DFT results

With LAK, we obtain for AgCo2Si4 (R-3m, no. 166) a DOS near EF (about ±0.2 eV) of 0.369 states/eV per atom. With GGA-PBEsol, we obtain for Bi2RuFeO6 (P4/mmm) (at 10 GPa) a DOS near EF (about ±0.2 eV) of 0.507 states/eV per atom, a DOS spin polarization near EF of -41.00 % and a max. atomic spin moment ms of 3.116 μ_B. With LDA, we obtain for NiCoHfSi3 (R3m, no. 160) ((0001) in-plane biaxial strain of +0.5%) a DOS near EF (about ±0.2 eV) of 0.360 states/eV per atom. Calculations on BiTaMg (P4/nmm, no. 129) with LAK yield a DOS near EF (about ±0.2 eV) of 0.586 states/eV per atom. Calculations on Al3Mo2 (I4/mmm, no. 139) (at p = 4.5 GPa) with GGA-PBEsol yield a DOS near EF (about ±0.2 eV) of 0.537 states/eV per atom. Calculations on Sr2ZrPt3Sb4 (P-4m2) (-2.4% biaxial strain in the (001) plane) with r²SCAN yield a DOS near EF (about ±0.2 eV) of 0.441 states/eV per atom and a mean in-plane normal stress in the tension-positive convention of -2.518 GPa. Calculations on VTiS2Se2 (P-3m1, no. 164) with rVV10 yield a DOS near EF (about ±0.2 eV) of 0.410 states/eV per atom, a DOS spin polarization near EF of 10.25 %, a max. atomic spin moment ms of 0.860 μ_B, a magnetocrystalline anisotropy energy density (positive for an easy axis) of -0.331 MJ/m³, a mL (most magnetic element) of -0.010 μ_B and a VRH shear modulus G of 26.82 GPa. With LDA, we obtain for Sc6TeSe (Amm2) (+1% biaxial strain in the (001) plane) (remark: doubtful: the average over energy may be far from the value at the Fermi level itself, and can even change the other way) a DOS near EF (about ±0.2 eV) of 1.226 states/eV per atom. Calculations on AlNiGe (F-43m, no. 216) with mBEEF yield a DOS near EF (about ±0.2 eV) of 0.321 states/eV per atom and an average electron speed at the Fermi level of 9.474 10⁵ m/s. Calculations on CrTi5 (Cmmm, no. 65) (shear strain of +1.5% between the [001] and [010] directions) with GGA-PBEsol yield a DOS near EF (about ±0.2 eV) of 1.296 states/eV per atom, a strain energy per atom of 0.463 meV per atom and a σ_shear of 0.649 GPa. Calculations on Pt3Rh3IrFe2 (Cm, no. 8) ((010) in-plane biaxial strain of +1%) with HSE (remark: not the ground state) yield a DOS near EF (about ±0.2 eV) of 0.569 states/eV per atom, a DOS spin polarization near EF of -9.42 % and a max. atomic spin moment ms of 3.642 μ_B. Calculations on Ga3BN2P2 (P3m1, no. 156) (at p = 9 GPa) with LDA+SOC yield a DOS near EF (about ±0.2 eV) of 0.130 states/eV per atom. Calculations on Ga5IrNb (P4/mmm, no. 123) (at p = 15 GPa) with MGGAC yield a DOS near EF (about ±0.2 eV) of 0.405 states/eV per atom. With SCAN, we obtain for CrTi2 (I4/mmm, no. 139) ((001) in-plane biaxial strain of -1.5%) a DOS near EF (about ±0.2 eV) of 1.554 states/eV per atom, an average electron speed at the Fermi level of 2.553 10⁵ m/s, a strain energy per atom of 6.463 meV per atom and a mean in-plane normal stress in the tension-positive convention of -4.423 GPa. With TM, we obtain for MoV2O6 (P-31m, no. 162) a DOS near EF (about ±0.2 eV) of 0.293 states/eV per atom, a DOS spin polarization near EF of 94.73 % and a max. atomic spin moment ms of 1.389 μ_B. With GGA-PBEsol, we obtain for NbZrF6 (Fm-3m, no. 225) (constrained to the TiNbF6 lattice) (remark: doubtful: a missing or small moment may come from starting with too little spin, or none) a DOS near EF (about ±0.2 eV) of 0.840 states/eV per atom. With GGA-PBEsol, we obtain for IrZrSi (P-62m, no. 189) a DOS near EF (about ±0.2 eV) of 0.505 states/eV per atom. Calculations on Heusler SnCo2Mn ((111) plane strained biaxially by +1.5%, remaining dimensions unchanged) with BLYP yield a DOS near EF (about ±0.2 eV) of 0.325 states/eV per atom, an average electron speed at the Fermi level of 5.473 10⁵ m/s, a DOS spin polarization near EF of 80.43 % and a max. atomic spin moment ms of 3.143 μ_B. Experimentally, unstrained SnCo2Mn (L2_1, Fm-3m) has an ordered moment of 3.6 μB (for Mn). Calculations on ScCaSb2 (I4/mmm, no. 139) ((001) in-plane biaxial strain of +2.4%) with HSE yield a DOS near EF (about ±0.2 eV) of 0.564 states/eV per atom and a mean in-plane normal stress in the tension-positive convention of 2.064 GPa. With r²SCAN, we obtain for TlKIn2O2 (Cm) a DOS near EF (about ±0.2 eV) of 0.088 states/eV per atom. Calculations on Ti5Mo4Al (P4/mmm) with r²SCAN yield a DOS near EF (about ±0.2 eV) of 1.284 states/eV per atom. With AM05, we obtain for CsCl-type AlRh ((001) in-plane biaxial strain of -1.5%) a DOS near EF (about ±0.2 eV) of 0.313 states/eV per atom, an average electron speed at the Fermi level of 5.272 10⁵ m/s, a strain energy per atom of 6.373 meV per atom and a mean in-plane normal stress in the tension-positive convention of -4.629 GPa. Calculations on Ti2NiZn5 (I4/mmm) (+1% biaxial strain in the (110) plane, other dimensions held) with GGA-PBEsol yield a DOS near EF (about ±0.2 eV) of 0.683 states/eV per atom, a strain energy per atom of 2.233 meV per atom and a mean in-plane normal stress in the tension-positive convention of 2.587 GPa. Calculations on Ta2PbBaSe6 (P4/mmm, no. 123) with HSE (remark: doubtful) yield a DOS near EF (about ±0.2 eV) of 0.271 states/eV per atom.